Computed values

According to WC, Ag2HgGeS3Te (Cm) (remark: doubtful: it includes the strain energy of another functional's geometry) has an enthalpy of formation of -0.15 eV atom⁻¹.
At the r2SCAN+D3(BJ) level, Ga3Al5As8 (Pm) shows a computed maximum gap around the Fermi energy of 1.779 eV and a computed energy gap between occupied and unoccupied states of 1.779 eV.
According to r2SCAN+D3(BJ), TiTeSe2 (Pm) has a density of states within about 0.4 eV of the Fermi energy of 0.229 states/eV per atom and a mixing energy relative to TiSe3 and TiTe3 in the P21/m structure of 12.55 meV atom⁻¹.
At the mTASK level, Mg3ZnSi2O8 (P-3m1) shows a computed maximum gap around the Fermi energy of 6.579 eV and a computed energy gap between occupied and unoccupied states of 6.579 eV.